Calculated properties

At the PBEsol on r2SCAN geometries level, Os migration by the vacancy mechanism in TiAl3 in I4/mmm (starting from Os on Al's site and a vacancy of Al, whose lowest pair has Os moved to Ti's site) (remark: the same calculation in r2SCAN missed its lab check) shows a Q at fixed vacancy concentration of 0.90 eV. At the rev-vdW-DF2 level, the reaction Ni(acac)2* + H* → Ni(acac)* + Hacac* on Al/Ni-terminated NiAl(110) precovered with 11.0 H per nm² (1.64 nm² cell, Hacac: acetylacetone (enol), acac: acetylacetonate) (remark: this method missed its lab check on clean surfaces' barriers; a lower path, on which other bonds change too, may exist; only an estimate, as no saddle converged) shows a reaction barrier referenced to the separately adsorbed reactants of 1.05 eV. According to r2SCAN+rVV10, ZrO2 (Pca2₁) doped with Sn at 6.25% of the cation sublattice ((001) film, +2% epitaxial strain, one Zr30Sn2O64 SQS supercell) (remark: not checked against measurements) has an average clamped static dielectric constant of 26.9, an ε_zz^S (static, z along the film normal) of 29.3, an orientationally averaged ε_∞ of 5.00, a static relative permittivity ε_r along the long axis a at constant strain of 21.0, an ε_22^S (static) of 30.5 and a low-frequency dielectric constant along [001], the polar axis, at constant strain of 29.3. According to B3LYP-D4/C-PCM with no outer waters, Ru(C2O4)3³⁻ (aq) (octahedral, doublet, ligand bound by 6 carboxyl O; ligand, in any protonation state: oxalate) has a highest harmonic vibrational frequency of 1712 cm⁻¹. At the r2SCAN on HSE06 geometries level, the (Y_Hf–Zr_Hf) defect complex in monoclinic HfO2 in P21/c (charge 0, spin 1/2, about C1 symmetry, nucleus: Y with 7 O at 2.16 to 2.37 Å, part of the defect, 2.37 Å from the atom with the most spin) shows a ∫(ρ↑ − ρ↓) dV over the atom's Voronoi cell of -0.005 electrons. At the r2SCAN level, the (Bi_Si–Si_i) defect complex in diamond cubic Si (total magnetic moment 1 μB for q = +2 and 0 μB for q = +1, metastable configuration at q = +1) (remark: one charge is never the lowest (negative U); it has rearranged away from the named sites; the pair isn't bound at some charges; this method missed its lab check) shows a double donor level (2+/1+) above E_v of 0.19 eV and a double donor level (2+/1+) below E_c of 0.59 eV. At the transition-state theory on r2SCAN+rVV10 level, the reaction Zn(C2H5)2(g) + H* → ZnC2H5* + C2H6(g) (exchange with a surface group; the molecule's C atom bonds to the surface group's H atom, and the rest of the molecule stays on the surface) at a surface P atom on (001)-oriented GaP (2×2 surface, H-covered) (each dimer capped by a single H, 1.18 nm² supercell) (remark: not checked against measurements) shows a log10 of the number of barrier crossings per second per free site from the gas at 1 Torr and 400 °C of 0.8, a log10 of the number of barrier crossings per second per free site from the gas at 1 Torr and 550 °C of 1.0, a log10 of the number of barrier crossings per second per free site from the gas at 1 Torr and 700 °C of 1.3, a lg(k/s⁻¹) for passage over the barrier from the adsorbed state at 400 °C of 7.2, a lg(k/s⁻¹) for passage over the barrier from the adsorbed state at 550 °C of 8.3 and a lg(k/s⁻¹) for passage over the barrier from the adsorbed state at 700 °C of 9.0. At the HSEsol level, a Zn_Al center in rhombohedral perovskite LaAlO3 (lowest-energy configuration for each charge state) (remark: rough, as the host's stress is far from linear; the supercell may bias an open shell's anisotropy; not checked against measurements) shows a lowest diagonal component of the elastic dipole tensor in its principal axes, for charge state +1 and a Fermi level at the valence band edge (positive if it swells the crystal) of 3.8 eV, an intermediate principal value of the force dipole tensor (elastic dipole, positive for dilation of the crystal) in the +1 charge state, E_F at the valence band top of 9.7 eV and an elastic dipole tensor, max. principal value (q = +1, E_F at VBM, > 0 for expansion) of 12.9 eV. According to PBEsol ΔSCF on r2SCAN geometries, the (Al_Zn–N_Se) defect complex in zinc-blende ZnSe in F-43m (charge 0, atom: Zn with 1 N at 2.02 Å and 3 Se at 2.53 to 2.55 Å, 2.0 Å from the defect) (remark: such values missed their lab check, which had only other elements) has a Zn 2p core-level shift (CLS) referenced to the ideal bulk crystal of -0.12 eV. According to RPBE//r2SCAN+rVV10, the reaction O-H* + VOCl3 → O-VOCl2* + HCl (first ligand exchange) on α-phase Al2O3(0001) surface after hydroxylation, with an areal density of bridging OH of 15.3 nm⁻² (lateral cell area of 1.37 nm²) (remark: not checked against measurements) has an energy of reaction between isolated reactants and isolated products of 0.32 eV, an E_rxn at the most stable site found (separated products vs. separated reactants) of 0.09 eV, a reaction energy to the adsorbed product state, referenced to the separated reactants, before desorption of 0.23 eV and a desorption energy of the gas-phase product of 0.08 eV. At the harmonic transition-state theory on optB88-vdW//rev-vdW-DF2 level, the step CH3CH(CH3)OH* → CH3C(CH3)OH* + H* on hfac-precovered Ir(111) (1.9 hfac/nm²) (1.61 nm² cell, hfac: hexafluoroacetylacetonate) (remark: the same calculation in rev-vdW-DF2 missed its lab check on clean surfaces' barriers; the barrier may be too low, as DFT didn't follow the whole path; may be too fast, as any rise to the separated fragments isn't counted) shows a log10(k_f/s⁻¹) at 200 °C of 9.1, a log10(k_f/s⁻¹) at 300 °C of 10.0 and a log10(k_f/s⁻¹) at 400 °C of 10.6. At the harmonic transition-state theory on RPBE//rev-vdW-DF2 level, SiH3N(CH3)2(ads) → SiH2N(CH3)2(ads) + H(ads) on Si-terminated IrSi(011), axes b < a < c, at an Si precoverage of 7.6 nm⁻² (lateral cell area: 1.57 nm²) (remark: may be too fast, as any rise to the separated fragments isn't counted) shows a log10(k_f/s⁻¹) at 200 °C of 10.0, a log10(k_f/s⁻¹) at 300 °C of 10.3, a log10(k_f/s⁻¹) at 400 °C of 10.6 and a log10 of the reactive sticking coefficient at 300 °C of -8.6. At the harmonic transition-state theory on optB88-vdW//rev-vdW-DF2 level, the reaction of adsorbed NH3 with adsorbed I to form adsorbed NH2 and HI on the Si-terminated (210) surface of HfSi (lattice constants b < c < a) (remark: the same calculation in rev-vdW-DF2 missed its lab check on barriers) shows a lg(k_rev/s⁻¹) at 300 °C, site-normalised, unit coverages of 12.5. At the r2SCAN on r2SCAN+rVV10 geometries level, a free-standing (0001) film of 7 cation layers cut from wurtzite (P63mc) GaN (2×2 cell, with 3 × (OH⁻ added on the positive face and H⁺ added on the negative face), doped with 1 In for Ga per 35 Å² cell, dopants in the outermost cation layer at the polarization's positive face) (remark: not checked against measurements) shows a solution energy (taking up wurtzite InN and giving off wurtzite GaN) of -0.813 eV per In. At the r2SCAN on HSE06 geometries level, a Rh_Si center in beta-SiC (3C polytype, charge -1, spin 1, about Cs symmetry, nucleus: C with 3 Si at 1.84 to 1.87 Å and 1 Rh at 2.02 Å, 2.02 Å from the atom with the most spin, mean of 2 alike) (remark: the ground state is unsure; in a test radical the isotropic part was over 25% off the all-electron value) shows a ¹³C isotropic hyperfine parameter a_iso of 4.32 MHz and an axial component b of the carbon-13 hyperfine tensor (A∥ = a + 2b) of 4.49 MHz. According to PBEsol ΔSCF on r2SCAN+rVV10 geometries, an N atom (bonded to 3 H, and to In of the surface) of intact adsorbed NH3 on clean InP(110) surface (surface concentration Γ = 0.68 nm⁻²) (remark: not checked against measurements) has a N 1s BE shift from N with 3 bonded H neighbors in NH3 vapor of -0.49 eV. According to r2SCAN with HSE06 band edges, Ba on W's site in WO3 in P21/c has a zero-phonon line for hole capture in charge state -4 of 1.81 eV. At the RPBE//rev-vdW-DF2 level, Hf(CH3O)(MeCp)2(CH2) adsorbed on Hf/N-terminated HfN(100) (remark: the same calculation in rev-vdW-DF2 missed its lab check) shows a formation energy ΔE_f with respect to solid hafnium and gaseous CH4, H2O and H2 of 14.13 eV. According to PBEsol, HfO2 (polar orthorhombic, No. 29) doped with Mg and Ta on 3.12% and 6.25% of the cation sites respectively (cell and ions relaxed to zero stress, single Hf29Ta2MgO64 SQS cell, single-domain state, 1 along the long axis, 3 along P measured from the fluorite phase) (remark: not checked against measurements) has a piezoelectric modulus e33 of -1.34 C m⁻², a piezoelectric modulus e31 of -1.67 C m⁻², a piezoelectric modulus e32 of -1.42 C m⁻², a piezoelectric modulus e15 of -0.25 C m⁻² and a piezoelectric modulus e24 of 0.68 C m⁻². According to r2SCAN+rVV10, the Si2Cl6/Si0.5Ge0.5(100) adsorption system, clean p(2×2) substrate with buckled dimers (molecular adsorption, coverage 0.82 nm⁻²) (remark: one random arrangement of the alloy; at best metastable, as a reacted form is lower in r2SCAN+rVV10) has a deformation energy of the substrate of 0.45 eV, an E_def(adsorbate) of 3.12 eV, an E_int between the deformed adsorbate and surface of -4.30 eV and a dispersion component of the adsorption energy from the nonlocal correlation functional of -0.59 eV. At the HSE06 level, a V_N center in c-BN (overall spin moment 0 μB when the defect charge is +3, 1 μB when it is +2) shows a triple donor level (3+/2+) above E_v of 0.49 eV and a triple donor level (3+/2+) below E_c of 5.30 eV. According to optB88-vdW//rev-vdW-DF2, SiH2I on CoSi(100) with mixed Co/Si termination and an iPr-amd precoverage of 1.3 per nm² (1.56 nm² cell, iPr-amd: N,N'-diisopropylacetamidinate) (remark: the same calculation in rev-vdW-DF2 missed its lab check on clean surfaces; the clean surface's cell may differ in width) has an adsorption energy penalty vs. the clean surface (positive = weaker binding) of -0.15 eV. According to r2SCAN+rVV10, wurtzite Al0.67Sc0.33N(0001) grown on Pt(111) and capped with Au(111), under short-circuit conditions (8 cation planes thick, ordered alloy with zigzag chains of the rarer cation, fcc Pt and fcc Au strained to fit the film, abrupt single-domain model, polarized away from the top interface) (remark: not checked against measurements) has an out-of-plane E-field in the film (negative if depolarizing) of -1.1 MV/cm. According to optB88-vdW on rev-vdW-DF2 geometries, an ordered monolayer of the carboxylic acid C5H10O2 (R-COOH → RCOO* + ½ H2, R = butyl) on unmodified titanium (0001) (5.39 molecules/nm², 2 per cell) (remark: not checked against measurements; r2SCAN+rVV10's magnetism here may be an artefact; noisy by about 0.05 eV) has a work function Φ of the uncoated substrate of 4.58 eV. According to r2SCAN, Cl on O's site in amorphous InGaZnO4 (cooled at 270 K/ps) (at an O site originally bonded to Ga at 1.82 Å, In at 2.14 Å, In at 2.32 Å) (remark: a learned potential made the glass; not checked against measurements; one site in one model; includes a lasting rearrangement of the glass) has a Fermi level, counted upwards from the conduction band minimum, at which the ion takes two electrons and parts into a neutral O vacancy and a distant ion (charge +1) of 0.58 eV. According to rev-vdW-DF2, a lone W adatom on biaxially stretched graphene (1.5% tensile strain) (remark: the same calculation in r2SCAN+rVV10 missed its lab check on metal adatoms; relaxed in another spin state, of nearly the same energy; functionals disagree on its spin) has an energy change on adsorbing an isolated atom on the surface (negative if bound) of -0.940 eV. According to HSE06, charge-compensated Tm-doped tetragonal HfO2 (P42/nmc) with Tm on 6.25% of cation sites and vacancies on 1.56% of O sites (zero stress, one Hf30Tm2O63 special quasirandom structure (SQS)) (remark: not checked against measurements; the tetragonal cell is distorted, and is tetragonal only on average) has a smallest pseudocubic lattice constant of 5.078 Å, a middle pseudocubic lattice parameter of 5.099 Å and a longest cell edge in the pseudocubic setting of 5.177 Å. According to B3LYP-D4/C-PCM, the first activated complex formed as H2SO4 splits the aluminum–oxygen bond of Al(OH)2(H2O)-OAl(OH)2(H2O) (a cluster mimicking Al2O3) in aqueous solution (3 further explicit waters, etchant at 1 mol/L, its parts already together, a path on which the metal first binds the new group; at this point: Al-O forms and H transfer) has an Al–O distance to the leaving group of 1.820 Å, an imag. freq. (abs. value) of 92 cm⁻¹, a forming Al–O bond distance of 2.467 Å and an angle between the forming bond and the leaving-group bond of 82 °. At the r2SCAN level, an Al vacancy near the interface of Si3N4 on the polar faces of Al0.25Ga0.75N (3.2 Å into the Al0.25Ga0.75N from interface 1, the metal face, (0001), of Al0.25Ga0.75N against Si3N4, at a site bonded to 4 N) (remark: one site in one model; a nearby site is lower; a lower state of another sort isn't counted; the defect moves or rebonds away from this site; the same calculation in HSE06 missed its lab check) shows a thermodynamic charge-state transition energy (-2/-3) from the valence band top of Al0.25Ga0.75N of 1.78 eV. According to r2SCAN+rVV10, the band of the symmetric N-H stretch of NH2 bonded to Si (2 modes per cell) at the reacting site before the step N-H* + Hf(NMe2)4 → N-Hf(NMe2)3* + HNMe2 on amorphous Si3N4 with 4.3 NH2 and 4.3 NH per nm² (1.2 nm² cell) (remark: such values missed their lab check in r2SCAN+rVV10; one small patch, and a learned potential made the glass) has a min. harmonic freq. in the band of 3480 cm⁻¹ and a harmonic vibrational frequency of the band's highest mode of 3501 cm⁻¹. At the PBEsol on HSE06 geometries level, the (N_O–Nb_Zr) defect complex in monoclinic ZrO2 (charge +1, spin 1/2, on the O site with 3 Zr at a mean 2.09 Å, about C1 symmetry, nucleus: O with 3 Zr at 2.03 to 2.18 Å, 2.81 Å from the atom with the most spin) (remark: this charge is never the stable one) shows an isotropic hyperfine parameter a for ¹⁷O of -7.48 MHz, an A_dip(¹⁷O) (A∥ = A_iso + 2A_dip) of -6.44 MHz, a ¹⁷O quadrupole coupling constant of -0.91 MHz and a ∫(ρ↑ − ρ↓) dV over the atom's Voronoi cell of 0.041 electrons. At the ωB97M-V/SMD//B3LYP-D4 level, the transition state in the aqueous cleavage of the Si-O bond of SiH(CH3)2-OSiH3 (a cluster model of a silylated oxide or low-k film) by HF with H3O⁺ (3 further explicit waters, etchant at 1 mol/L, its parts already together, direct path with no adduct; at this point: Si-F forms, Si-O breaks and 2 H transfers) shows a Wiberg bond index of the Si–O bond to the leaving group of 0.47, an IAO atomic charge at the Si centre of 1.37 e, an intrinsic atomic orbital (IAO) charge of the departing oxygen of -0.95 e and a WBI(Si–F, forming) of 0.28.